DFT results

Within r2SCAN+U, monoclinic Fe9Co3O16 (P2) is found to have a bipolar splitting of 0.00 eV.